First-principles data

When CoCuAl$_{5}$ (space group Cm) is calculated with DFT-HSE06, the density of states within about 0.2 eV of the Fermi level is 0.326 states/eV per atom.